Calculated properties

monoclinic Ga8Pd2Ir (C2/m)
functional: r2SCAN
Ga 4p orbital occupancy per atom: 2.0
mean energy of the filled gallium 4p states measured from the Fermi level: -4.25 eV

Y4N3S (P63/mmc)
functional: r2SCAN
elastic stiffness C11: 275 GPa
elastic stiffness C12: 78.8 GPa
elastic stiffness C13: 75.9 GPa
elastic stiffness C33: 278 GPa
elastic stiffness C44: 102 GPa

tetragonal ZnNb5Sb2 (I4/mcm)
functional: r2SCAN
V/N: 18.2 Å³/atom

monoclinic FeTl2Br2F2 (C2/m)
functional: r2SCAN+U+rVV10
electron effective mass at 18° from [101]: 0.36 m₀
effective mass of electrons along the crystallographic b axis: 0.44 m₀
electron effective mass at 12° from [10−1]: 0.76 m₀

tetragonal ZnEuAsF (P4/nmm)
functional: r2SCAN
electron DOS effective mass: 0.74 m₀
effective density of states for electrons at room temperature: 1.6e+19 cm⁻³
energy difference from the first conduction band to the next with the same spin: 0.45 eV
hole density-of-states effective mass: 42 m₀
effective density of states for holes at room temperature: 6.7e+21 cm⁻³
separation of the two highest valence bands in the VBM spin channel: 0.00 eV

tetragonal WLa3N5 (I4/mcm)
functional: r2SCAN
G: 66.6 GPa
modulus of elasticity in tension: 170 GPa
Poisson's ratio (μ): 0.28
volumetric mass density: 7.82 g cm⁻³
bulk modulus of elasticity: 127 GPa
universal anisotropy factor A_U: 0.18

tetragonal AlZnAg2Se4 (I-4)
functional: r2SCAN+rVV10
Zn-site V_zz: -0.21 ×10²¹ V/m²
asymmetry parameter of the electric field gradient at Zn: 0.00
magnitude of C_Q(Zn): 0.630 MHz
position of the highest-frequency peak in the zinc NQR spectrum: 0.189 MHz
Al-site V_zz: 0.12 ×10²¹ V/m²
asymmetry parameter of the electric field gradient at Al: 0.00

monoclinic OsLa2KO6 (P2_1/c)
functional: HSE06
calculated energy band gap: 2.80 eV

Li2ZrSe3 (C2/m)
functional: r2SCAN
Zr 4d orbital occupancy per atom: 2.6
Se 4p orbital occupancy per atom: 4.9
centre of gravity of the occupied Se 4p states with respect to the top of the valence band: -2.15 eV

monoclinic C14H10Cl2Fe2O4Si (C2/c)
functional: r2SCAN+rVV10 shifted to the HSE06 gap
refractive index n (λ → ∞): 1.85
high-frequency dielectric constant: 3.43
index of refraction at 589 nm: 1.90
Δn (long-wavelength limit): 0.125
Δn at 589 nm: 0.141
reciprocal dispersive power: 23

TmFe2B2 (I4/mmm)
functional: r2SCAN
nearest-neighbour spacing d(B–B): 2.07 Å
first-neighbor distance r(Fe–B): 2.17 Å
first-neighbor distance r(Tm–B): 2.65 Å

triclinic Ti5Bi4Sr2O18 (P1)
functional: r2SCAN
V/N: 12.7 Å³/atom

tetragonal Cu3PtLa2Ge4 (P-4m2)
functional: r2SCAN
first-neighbor distance r(Cu–Ge): 2.44 Å
first-neighbor distance r(Pt–Ge): 2.52 Å
first-neighbor distance r(La–Ge): 3.26 Å

Na2Y2NpS6 (C2/m)
functional: r2SCAN+rVV10
convex hull distance ΔE_hull: 34 meV atom⁻¹
cohesive energy E_c: 5.16 eV atom⁻¹
volumetric mass density: 4.04 g cm⁻³
SOC-corrected formation energy: -2.038 eV atom⁻¹

monoclinic Y4LaSe5 (C2/m)
functional: r2SCAN
La-site V_zz: 0.90 ×10²¹ V/m²
asymmetry parameter of the electric field gradient at La: 0.78
magnitude of C_Q(La): 4.51 MHz
position of the highest-frequency peak in the lanthanum NQR spectrum: 0.903 MHz

tetragonal ZnRuNb6 (I4/mmm)
functional: r2SCAN
unscreened free-electron (Drude) plasma energy: 4.38 eV
unscreened plasma energy (minimum over polarisation directions): 3.07 eV
position of the lowest plasmon resonance: 11.65 eV
plasmonic quality factor −ε_1/ε_2 at 633 nm: 0.19
solar-weighted absorptance of an optically thick sample: 34 %
light transmittance τ_v of a 10 nm layer: 13 %

Hf8RhPd3 (P4/mmm)
functional: r2SCAN
enthalpy of formation: -0.55 eV atom⁻¹

Mg3AgAu2 (P4/mmm)
functional: r2SCAN
partial DOS of Ag 4d states at E_F per eV and Ag atom: 0.027
partial DOS of Au 5d states at E_F per eV and Au atom: 0.045

beta-MgSO4
functional: r2SCAN shifted to the HSE06 gap
refractive index n (λ → ∞): 1.59
high-frequency dielectric constant: 2.52
index of refraction at 589 nm: 1.60
Δn (long-wavelength limit): 0.017
Δn at 589 nm: 0.018
reciprocal dispersive power: 91
expt.: MgSO4 (orthorhombic): refractive index 1.56 (at 589 nm, 298 K)

tetragonal Zn5Cu2NbTi2 (P4/mbm)
functional: r2SCAN
interband ε_2 at 0.5 eV: 47
interband ε_2 at 0.75 eV: 47
interband ε_2 at 1 eV: 44
interband ε_2 at 1.25 eV: 37
interband ε_2 at 1.5 eV: 30
interband ε_2 at 2 eV: 25

tetragonal Pd5TaAs (P4/mmm)
functional: r2SCAN
N(E_F): 0.57 per eV per atom

monoclinic KSeCN (P2_1/c)
functional: r2SCAN+rVV10
bulk elastic modulus: 14 GPa

tetragonal Rb2ClF6 (I4/mmm)
functional: HSE06
calculated smallest direct band-gap energy E_g,dir: 2.06 eV

rhombohedral BiY6O12 (R-3)
functional: r2SCAN
O 2p orbital occupancy per atom: 4.9
centre of gravity of the occupied O 2p states with respect to the top of the valence band: -1.64 eV

rhombohedral As2Te2Se (R-3m)
functional: r2SCAN+rVV10
Se-site V_zz: 3.02 ×10²¹ V/m²
asymmetry parameter of the electric field gradient at Se: 0.00

Tl3WF6 (C2/m)
functional: r2SCAN+U shifted to the HSE06 gap
refractive index at 589 nm normal to the ab plane: 1.94
real part of the refractive index for E ∥ b at 589 nm: 1.99
refractive index n along [100] at λ = 589 nm: 2.01

C7H5FO3 (P21/c)
functional: r2SCAN+rVV10
ΔE(VB1–VB2): 0.00 eV

rhombohedral U3PaNa4N8 (R-3m)
functional: r2SCAN
mean atoms-in-molecules (AIM) charge on Na: 0.84 e
mean atoms-in-molecules (AIM) charge on Pa: 2.50 e
mean atoms-in-molecules (AIM) charge on U: 2.35 e
mean atoms-in-molecules (AIM) charge on N: -1.61 e

tetragonal AgCuHf (P4/nmm)
functional: r2SCAN
saturation magnetization: 0.080 T
spin polarization of the density of states at the Fermi level: 0.0 %

ScZn2In (P4/mmm)
functional: r2SCAN
N(E_F): 0.58 per eV per atom

cubic Mg2Sc6CO (Fm-3m)
functional: r2SCAN
V/N: 18.8 Å³/atom

monoclinic Zn2Ca6Sr (C2/m)
functional: r2SCAN
Sr-site V_zz: -3.27 ×10²¹ V/m²
asymmetry parameter of the electric field gradient at Sr: 0.25
magnitude of C_Q(Sr): 24.1 MHz
position of the highest-frequency peak in the strontium NQR spectrum: 4.00 MHz
Zn-site V_zz: -1.54 ×10²¹ V/m²
asymmetry parameter of the electric field gradient at Zn: 0.77